- amorphous InGaZnO4 (cooled at 270 K/ps), O atom (bonded to 2 In and 2 Ga; 2.62 Å from the defect) at interstitial H (charge -1; as a hydroxyl; nearest metals Ga at 2.4 Å, In at 2.6 Å, In at 2.6 Å, Zn at 3.0 Å and Ga at 3.2 Å): r²SCAN (remark: such values missed their lab check; a learned potential made the glass; it may ionize in a larger cell; metals trap two of the electrons, and in HSE06 such forms are almost never as stable as charge +1; includes a lasting rearrangement of the glass) ¹⁷O quadrupole coupling constant (C_Q) -2.76 MHz, EFG tensor asymmetry 0.39